First-principles data

compound & symmetry & system & method & remark & result \\
\hline
LiCoC4O4 & No. 215 & B substitutional on C, with 6.25% boron & HSE & - & computed gap between filled and empty levels 2.352 eV; net spin moment of the cell 1 μB; largest spin moment on one atom 0.601 μB \\
Si5Ge4Sn & No. 8 & Ga substitutional on Sn, 1/5 substitution & HSE & - & computed gap between filled and empty levels 0.000 eV \\
Cs2Li2TiO4 & No. 2 & N substitutional on O (site 2 of 4), 1/16 substitution & CAM-B3LYP & - & computed gap between filled and empty levels 5.546 eV; net spin moment of the cell 1 μB; largest spin moment on one atom 0.678 μB \\
Cs4SSe & No. 166 & neutral S vacancy defect, 24 atoms/cell & HSE & doubtful & computed gap between filled and empty levels 0.965 eV \\
MnBiNbO5 & No. 1 & Sn substitutional on Bi, 1/4 substitution & r²SCAN & - & computed gap between filled and empty levels 0.756 eV \\
SrLa2S2F4 & No. 139 & Bi substitutional on S, 1/8 substitution & GGA-PBEsol & - & computed gap between filled and empty levels 0.196 eV \\
KLaTi2O6 & No. 12 & N substitutional on O (4-fold site), 1/18 substitution & DD-r2SCANH & - & computed gap between filled and empty levels 4.123 eV; net spin moment of the cell 1 μB; largest spin moment on one atom 0.591 μB \\
In2Al2PAs3 & P-4m2 & Sn substituting for P, 1 in 4 & DD-RSH-CAM & - & computed gap between filled and empty levels 0.000 eV \\
scheelite-type LuVO4 & I41/a & Cu substituting for V, 1 in 4 & HISS & - & computed gap between filled and empty levels 0.793 eV; net spin moment of the cell 2 μB; largest spin moment on one atom 0.708 μB \\
Ge5Si5C2 & P3m1 & neutral Si vacancy (next to 3 C and 1 Ge), 36-atom cell & WC & doubtful: the moment doesn't fit the electron count, so bands are partly filled on this k-mesh & computed gap between filled and empty levels 0.000 eV \\
Mg2Cd4S5Se & No. 8 & neutral Mg self-interstitial, 36 atoms/cell & HSE & - & computed gap between filled and empty levels 0.414 eV; largest spin moment on one atom 0.000 μB \\
Li2SrAsH & No. 63 & neutral H vacancy defect, 40 atoms/cell & DFT-LDA & - & computed gap between filled and empty levels 0.247 eV \\
AgInSe2 & No. 166 & Co substitutional on Ag, 1/7 substitution & HSE & - & computed gap between filled and empty levels 0.000 eV \\
In5Al2Sb7 & No. 44 & neutral Sb vacancy defect (site 2 of 4), 28 atoms/cell & DFT-LDA & - & computed gap between filled and empty levels 0.000 eV \\
In3Ga4P7 & No. 160 & Sn substitutional on Ga (site 4 of 4), 1/12 substitution & optPBE-vdW & - & computed gap between filled and empty levels 0.000 eV \\
corundum-type In2O3 & No. 167 & Rh substitutional on In, 1/12 substitution & M05-2X & - & computed gap between filled and empty levels 5.828 eV \\
hexagonal diamond Si & No. 194 & S on a lattice site, 1/36 substitution & TASK & doubtful: the k-points may have missed a band edge, or a crossing of bands & computed gap between filled and empty levels 0.149 eV \\
TiS2 & No. 141 & As substitutional on Ti, 1/8 substitution & HSE & - & computed gap between filled and empty levels 0.000 eV \\
Sn4GeSi3 & No. 38 & neutral Sn vacancy defect (next to 2 Si and 2 Sn), 32 atoms/cell & HSE & - & computed gap between filled and empty levels 0.000 eV \\
Ge2SiN4 & I-42d & Al substituting for Ge, 12.5% Al & DD-r2SCANH & - & computed gap between filled and empty levels 0.000 eV; net spin moment of the cell 1 μB; largest spin moment on one atom 0.085 μB \\
Cd7HgSe7Te & No. 156 & Ga substitutional on Cd (site 1 of 7), 1/21 substitution & r²SCAN & - & computed gap between filled and empty levels 0.000 eV \\
Ga5AlP5As & No. 1 & N substitutional on P (site 4 of 5), 1/10 substitution & GGA-PBEsol & - & computed gap between filled and empty levels 0.000 eV \\
wurtzite-derived ZnSiN2 & - & Ge substitutional on N (site 2 of 2), 1/16 substitution & RS-DDH & - & computed gap between filled and empty levels 1.472 eV; net spin moment of the cell 1 μB; largest spin moment on one atom 0.294 μB \\
WMo3S6Te2 & No. 156 & Fe substitutional on Mo (site 3 of 3), with 8.33% iron & HSE & - & computed gap between filled and empty levels 0.000 eV; net spin moment of the cell 2 μB; largest spin moment on one atom 3.133 μB \\